DFT results

At the rev-vdW-DF2//r2SCAN+rVV10 level, HfCl4 adsorbed on Cl-terminated monoclinic HfO2(-111) (2.3 terminal and 6.9 bridging Cl nm⁻²) (surface cell area 1.31 nm²) (remark: not checked against measurements; includes the strain of a crowded layer) shows a molecular adsorption energy (negative if bound) of -0.44 eV.
According to r²SCAN, low-density a-InGaZnO4 (4.75 g/cm³) with interstitial O (site relaxing to an O–O peroxide dimer in the 0 charge state, with neighbors Ga at 1.89 Å and In at 2.15 Å on one end, Zn at 2.05 Å and In at 2.22 Å on the other) (remark: a learned potential made the glass; not checked against measurements, and a related check on crystals missed; a single hole may be bound too weakly; one site in one model; includes a lasting rearrangement of the glass; a lower form of another sort isn't counted) has a transition level below conduction band (0/-1) of 0.93 eV, a transition level below conduction band (-1/-2) of 1.39 eV, a transition level above valence band (0/-1) of 0.57 eV and a transition level above valence band (-1/-2) of 0.11 eV.
At the RPBE on rescaled r2SCAN geometries level, a self-supporting film (orientation (111), thickness 1.11 nm) of iridium [Fm-3m] (5 atomic layers thick, top surface covered by an ordered hydrogen overlayer at 7.8 atoms nm⁻²) (remark: not checked against measurements) shows an adsorption energy per H atom (against ½ H2, negative if bound, without zero-point energy) of -0.36 eV.
At the PBEsol + Boltzmann transport level, annealed O adlayer on CsCl-type IrAl(110), randomly deposited, areal density 15.8 atoms/nm² (mean over 2 configurations, 101 Å² surface unit cell) (remark: the same calculation in r2SCAN missed its lab check on pure metals; a wider cell would probably scatter more) shows a diffuseness 1 - p of electron scattering (share of drift momentum lost, 0 if specular) of 0.523, an added resistivity times thickness per surface of a thick film (averaged over current directions) of 21.37 μΩ cm nm, an added resistivity times thickness per surface of a thick film (current along [001]) of 16.08 μΩ cm nm and an added resistivity times thickness per surface of a thick film (current along [1-10]) of 26.48 μΩ cm nm.
At the r2SCAN molecular dynamics level, one impact of a neutral 15 eV Ar atom on (100)-oriented Si slab with a 2×1 reconstruction and every dimer atom singly terminated by Cl (incident along the normal, aimed at a point 0.1 Å from the highest atom, which is Cl, on a line that passes 0.10 Å from Cl 1.9 Å above the top and 0.67 Å from Si at the top, slab at 0 K, depths below the host's highest atom, negative above it) (remark: one trajectory, not a mean) shows a depth of the projectile (at 103.6 fs) of -4.04 Å and a depth of the projectile (at 145.6 fs) of -4.56 Å.
At the PBEsol at r2SCAN's lattice level, H_i in rutile germanium dioxide (Cs geometry, charge q = +1) shows a bond length H-O (at the defect) of 1.016 Å and a distance H···O (to the nearest acceptor that the defect's H faces) of 1.824 Å.
At the r²SCAN level, N occupying a lattice site of Si with additional H near the interface between a film of SiO2 and its Si(001) substrate (distance from interface 1 into the Si: 2.8 Å) (remark: one site in one model; includes a wider rearrangement of the stack; not checked against measurements) shows a passivation reaction energy (negative if exothermic) exchanging atoms with H2 molecules (Fermi level at mid-gap of Si) of -0.75 eV.
According to HSE, C on Y's site in YAG (Y3Al5O12) [Ia-3d] has a distance from the C atom to its nearest neighbour, O (charge -2) of 1.29 Å, a displacement of the C atom from the lattice site (charge -2) of 1.21 Å, a distance from the C atom to its nearest neighbour, O (charge -3) of 1.41 Å and a displacement of the C atom from the lattice site (charge -3) of 1.23 Å.
According to r2SCAN+rVV10//rev-vdW-DF2, the reaction Co(cyclo[C(CHCH3)CHCHCHCH])* → Co* + cyclo[C(CHCH3)CHCHCHCH]* on Si-terminated CoSi2(111) (remark: this method puts whole depositions too far uphill) has a reaction energy (each species adsorbed separately) of 0.69 eV.
According to B2GP-PLYP-D3(BJ)//ωB97X-D3(BJ), the gas-phase dissociative ionization e⁻ + N2H4 → N2H3 + H⁺ + 2 e⁻ (parent molecule: hydrazine) (remark: this method's mean absolute error is over its lab check's limit) has a thermochemical threshold energy at 0 K of 16.93 eV.
According to r²SCAN, an In atom (neighbours O at 2.13, 2.19, 2.20 and 2.23 Å; H at 1.76 Å; nearest metal In at 3.26 Å; 1.76 Å from the defect) at an O vacancy holding one H (charge -1; as H on metal; the missing O was bonded to 3 In; nearest metals In at 2.1 Å, In at 2.4 Å, In at 2.5 Å, In at 3.2 Å and In at 3.6 Å) in In2O3 in the amorphous state (remark: not checked against measurements; a learned potential made the glass; it may ionize in a larger cell; metals trap two of the electrons, and in HSE06 such forms are almost never as stable as charge +1; includes a lasting rearrangement of the glass; without the cell's charged background, about 0.2 eV higher per unit of positive charge; with the core hole its sign may differ) has an initial-state In 1s binding-energy shift (relative to its element's mean in the defect-free film) of 0.41 eV and an initial-state In 1s binding-energy shift (relative to the same atom without the defect) of 0.02 eV.
According to r²SCAN, ruthenium aluminide [Pm-3m] (under [100] uniaxial compressive stress) (remark: past the first instability in r2SCAN) has a strain energy (at 18% compressive strain) of 577.8 meV/atom and a strain energy (at 19% compressive strain) of 658.8 meV/atom.
At the rev-vdW-DF2 level, the reaction CH3N(CH2)NH2* → CH3N(CH)NH2* + H* on Rh(111) (remark: not checked against measurements) shows a reaction energy (each species adsorbed separately) of -0.06 eV.
According to rev-vdW-DF2, CoP3 [Im-3] (remark: not checked against measurements) has a formation energy (from solid Co and black phosphorus) of -0.54 eV per atom.
According to HSE06 on r2SCAN+rVV10 geometries, Pca2₁ Hf0.5Zr0.5O2 with an uncompensated oxygen-vacancy concentration of 1.56% of the O sublattice (0 GPa, one Hf16Zr16O63 quasirandom supercell, lowest of the unconstrained ferroelectric switching paths found, 32 formula units) (remark: the saddle is unconfirmed) has a calculated band gap (at the transition state) of 2.60 eV.
At the RPBE level, a lone Cu adatom on an Ta-doped Cu(100) surface (1/4 of top-layer sites substituted) (remark: the same calculation in r2SCAN+rVV10 missed its lab check on metal adatoms; the adatom is partly embedded, or the surface buckles under it; the added element's arrangement is assumed) shows an adsorption energy from the free atom (negative if bound) of -3.650 eV.